First-principles data

Q: What does r²SCAN give for Sc substituting for B in zinc-blende boron nitride?
A: The nearest-neighbour Sc–N distance, charge state +1 is 1.87 Å and the Sc displacement from the ideal lattice site, charge state +1 is 0.12 Å.